DFT results

Q: What does RPBE give for a tetragonal ZnEu2Sr(001) slab (P4/mmm)?
A: The RPBE E_ads(N2, molecular) is -1.91 eV.

Task: estimate the r²SCAN+rVV10 result for orthorhombic Cu4Ca3Ge4 (Immm).
Answer: atomic volume 18.8 Å³/atom

Task: estimate the r²SCAN result for a monoclinic AlPr7Cs24O24(100) slab (Cm) (remark: perhaps lowered by a distortion).
Answer: surface energy per unit area 0.27 J/m2

Task: estimate the GLLB-SC result for wurtsalt ZrZnN2.
Answer: computed GLLB-SC direct–fundamental gap difference 0.15 eV

Q: What does r²SCAN with the RPA's correction give for the v_Ca[0] defect in hexagonal Cu4PtCa (P-6m2)?
A: The RPA-corrected E_f(V_Ca) is 3.42 eV.

Q: What does DD-RSH-CAM with spin-orbit coupling give for triclinic Ga4Sr3O9 (P-1)?
A: The computed smallest vertical gap relative to the band gap E_g, both from DD-RSH-CAM is 0.05 eV.

Task: estimate the r²SCAN result for LaMoN2 (Pnma) (no spin).
Answer: ρ_calc 7.82 g/cc, energy of cohesion 5.88 eV atom⁻¹ and total DOS at the Fermi energy 0.071 per eV per atom

Task: estimate the r²SCAN result for a monoclinic CoLi4SbO6(10-1) slab (C2).
Answer: r²SCAN adsorption energy E_ads of molecularly adsorbed H2O -0.78 eV

Task: estimate the the study of adsorption in HSE06 (starting from r²SCAN's structures) result for an orthorhombic Mo3Sc2O12(100) slab.
Answer: OH adsorption energy (HSE06) 2.36 eV

Q: What does r²SCAN+rVV10 give for hexagonal Na3P (P63/mmc)?
A: The computed bandgap is 1.01 eV.

Q: What does r²SCAN give for Zr3AsTe3 (P63/m)?
A: The formation energy per atom is -1.15 eV atom⁻¹.

Q: What does r²SCAN give for orthorhombic Co5MgSc12 (Immm)?
A: The shear modulus is 28 GPa and the elastic modulus (E) is 73 GPa.

Q: What does r²SCAN give for a tetragonal Al2Ru2LaB(001) slab (P4/mmm) (remark: on the La side of (001), next to La)?
A: The dissociation barrier of adsorbed H2O (r2SCAN) is 0.10 eV and the E_TS(H2O dissociation, r²SCAN) is -0.637 eV.

Task: estimate the r²SCAN result for a tetragonal In4Ba(112) slab (I4/mmm) (remark: on (112), next to Ba and In).
Answer: dissociation barrier of adsorbed NH3 (r2SCAN) 1.90 eV, ΔE‡_diss from NH3(g) (r²SCAN) 1.23 eV, adsorption energy ΔE_ads of NH3 dissociated into neighboring fragments, calculated with r2SCAN -0.04 eV and E_TS(NH3 dissociation, r²SCAN) 1.23 eV

Q: What does GGA-PBEsol give for the (310) surface of Ti3GaC (Pm-3m)?
A: The surface energy per unit area is 2.49 J/m2.

Q: What does r²SCAN+rVV10 give for ThTaGe2 (Pnma)?
A: The atomic volume is 20.9 Å³/atom.

Task: estimate the r²SCAN result for triclinic WYN2 (P-1).
Answer: computed bandgap 0.00 eV

Task: estimate the r²SCAN+rVV10 result for monoclinic Y2P4O13 (C2/c).
Answer: formation energy per atom -2.93 eV atom⁻¹

Task: estimate the the study of a defect (r²SCAN, against HSE06's band edges) result for the F_i defect in tetragonal ZnCdSi2P4 (I-4).
Answer: E_form (mid-gap Fermi level, growth conditions favoring the defect) 2.17 eV and interstitial formation energy at mid-gap (elemental reference) -1.92 eV

Q: What does r²SCAN+rVV10 give for orthorhombic Sc7Si2Te2 (Imm2) (remark: the magnetic order is undecided)?
A: The site magnetic moment (max.) is 0.38 Bohr magnetons, the spontaneous magnetization is 0.00 T, the magnitude of the spin polarisation P at the Fermi energy is 0.00 % and the energy change from FM to the most stable non-FM ordering is -1 meV per magnetic atom.

Task: estimate the HSE06 result for hexagonal CuHf2N (P63/mmc).
Answer: computed bandgap 0.00 eV

Q: What does r²SCAN+rVV10 give for orthorhombic Zr2KTe6 (Amm2)?
A: The atomic volume is 31.3 Å³/atom.

Q: What does r²SCAN give for an orthorhombic Fe4V(117) slab (Fmmm)?
A: The work function is 4.48 eV.

Task: estimate the r²SCAN+rVV10 result for orthorhombic GaKGeSe4 (Pnnm).
Answer: ρ_calc 4.07 g/cc, decomposition energy (negative if stable) -5 meV per atom and energy of cohesion 3.49 eV atom⁻¹
When GaKGeSe4 (monoclinic) is measured, the density is 4.136 g/cm³ (calculated from X-ray cell).

Task: estimate the a search for surface states (r²SCAN) result for Cu2BeSiTe4 (I-42m) (remark: may differ on a face or cut of like energy; a narrow gap among heavy atoms, without spin-orbit coupling).
Answer: computed surface electronic gap from a semilocal exchange-correlation functional 0.29 eV

Task: estimate the HSE06 result for monoclinic Pb2Cs2Te3 (C2/c).
Answer: computed E_g^dir 1.29 eV and computed band gap with SOC 0.79 eV

Q: What does r²SCAN give for monoclinic CrYO4F (P21/c)?
A: The total magnetic moment per atom is 0.00 μB/atom.

Task: estimate the r²SCAN result for Ta2WB2 (P4/mbm).
Answer: ρ_calc 15.49 g/cc, decomposition energy (negative if stable) -24 meV per atom, energy of cohesion 7.98 eV atom⁻¹ and total DOS at the Fermi energy 0.19 per eV per atom

Q: What does r²SCAN give for the (100) surface of MgAgSb (F-43m)?
A: The r²SCAN adsorption energy E_ads of molecularly adsorbed H2O is -0.81 eV.

Q: What does r²SCAN+rVV10 give for orthorhombic In32PtAs7P24 (Cmm2)?
A: The total magnetic moment per atom is 0.00 μB/atom.

Task: estimate the HSE06 result for monoclinic Tm2CaSe4 (P2/m) (remark: 4f levels left out).
Answer: computed E_g^dir 1.99 eV and computed band gap with SOC 1.85 eV

Q: What does r²SCAN give for a monoclinic In2Tm13(20-1) slab (C2/m)?
A: The work function is 3.11 eV.